Calculated properties

| crystal | symmetry | system | theory | nearest-neighbour distance of Si in the bulk, charge state +1 [angstrom] | Löwdin charge of Si in the bulk, charge state +1 [e] |
|---|---|---|---|---|---|
| aluminum arsenide (AlAs) | F4̄3m | Si_Al substitutional defect at a 30° Shockley partial with Al core, Burgers vector 1/6⟨112⟩, line along ⟨110⟩, glide plane (111), core structure: glide set, with its core atoms paired along the line, one defect per 16.1 Å of line | r2SCAN meta-GGA | 2.39 | 0.41 |